Calculated properties

Within r²SCAN, NaH2PO3Te in Cm (remark: doubtful: it includes the strain energy of another functional's geometry) is found to have an E_f of -1.4 eV per atom.
A-site-ordered perovskite BaLaCo2O6 in P4/mmm was studied in GGA-PBEsol (remark: doubtful: it includes the strain energy of another functional's geometry), where its E_f equals -2.1 eV per atom.
Within r²SCAN, Cd5SeTe4 in R3m is found to have an E_f of -0.6 eV per atom.
orthorhombic Fe7Co in Cmmm was studied in GGA-PBE (remark: doubtful: it includes the strain energy of another functional's geometry), where its E_f equals 0.0 eV per atom.
NbAsI in P-6m2 was studied in GGA-PBE (remark: doubtful: it includes the strain energy of another functional's geometry), where its E_f equals -0.1 eV per atom.
tetragonal Cs2BaSnI6 in P4/m was studied in r²SCAN (remark: doubtful: it includes the strain energy of another functional's geometry), where its E_f equals -1.6 eV per atom.
Ag2In in P63/mmc was studied in PW91 (remark: doubtful: it includes the strain energy of another functional's geometry), where its E_f equals 0.0 eV per atom.
monoclinic InGaAl2P4 in Cm was studied in GGA-PBEsol, where its E_f equals -0.4 eV per atom.
monoclinic BiSb3Se3Te3 in Cm was studied in PBE+D3(BJ), where its E_f equals -0.2 eV per atom.
Within GGA-PBEsol, tetragonal Ca2AlTaO6 in P4/mmm is found to have an E_f of -3.1 eV per atom.
Within PET-OMat-S (machine-learned potential), tetragonal RbZr2PCl6 in P4/mmm is found to have an E_f of -1.2 eV per atom.
AlBP2 in P-4m2 was studied in r²SCAN, where its E_f equals -0.3 eV per atom.
Within WC, rock-salt NbC in Fm-3m is found to have an E_f of -0.6 eV per atom. Measurements on it find a formation enthalpy of -33.6 kcal/mol (cubic).
WCoIr in Imma was studied in r²SCAN (remark: doubtful: it includes the strain energy of another functional's geometry), where its E_f equals 0.1 eV per atom.
Within GGA-PBE, NbSbO5 in Cc is found to have an E_f of -1.9 eV per atom.
Within PBE+D3(BJ), MgZnF4 in Cmmm (remark: doubtful: it includes the strain energy of another functional's geometry) is found to have an E_f of -2.9 eV per atom.
Within WC, NaAgClBr in R3m is found to have an E_f of -1.1 eV per atom.
Within GGA-PBE, tetragonal Ba4PbSn5O15 in P4/mmm (remark: doubtful: it includes the strain energy of another functional's geometry) is found to have an E_f of -2.0 eV per atom.
monoclinic Nb3AsP2 in Cm (42% unlike-species pairs, Cm ordering) was studied in GGA-PBEsol (remark: doubtful: it includes the strain energy of another functional's geometry), where its E_f equals -1.0 eV per atom.
monoclinic PdP2 in C2/c was studied in GGA-PBE, where its E_f equals -0.5 eV per atom.
tetragonal ZrAgGe in I4/mmm was studied in PET-OMat-S (machine-learned potential), where its E_f equals -0.5 eV per atom.
triclinic LiBH8O7 in P-1 was studied in PBE+D3(BJ), where its E_f equals -1.3 eV per atom.
Within LDA, monoclinic InAlO3 in Cm (remark: doubtful: it includes the strain energy of another functional's geometry) is found to have an E_f of -2.5 eV per atom.
tetragonal SnGeC14 in P-42m was studied in GGA-PBE, where its E_f equals 1.0 eV per atom.